Within PBEsol on HSE06 geometries, C on O's site next to Ta on Hf's site in HfZrO4 (Pc) (polar orthorhombic phase, Hf and Zr in alternate (001) planes, charge 0, spin 1/2, on the O site with 2 Hf and 1 Zr at a mean 2.11 Å, about C1 symmetry, nucleus: Zr with 6 O at 2.04 to 2.30 Å and 1 C at 2.26 Å, 2.26 Å from the atom with the most spin) (remark: hardly checked against measurements for such a metal; this charge is never the stable one; the isotropic part lacks core polarization) is found to have a ⁹¹Zr dipolar hyperfine term T (A∥ = a_iso + 2T) of -1.47 MHz.

Within HSE06, the Ca_Zr–Cl_O complex in baddeleyite (zirconium dioxide) (charge -2, spin 1/2, on the O site with 3 Zr at a mean 2.09 Å, about C1 symmetry, nucleus: Zr with 7 O at 2.07 to 2.29 Å, 3.11 Å from the atom with the most spin) (remark: hardly checked against measurements for such a metal; the orbital term is left out, and may be large; the isotropic part lacks core polarization) is found to have a ⁹¹Zr dipolar hyperfine term T (A∥ = a_iso + 2T) of -7.39 MHz.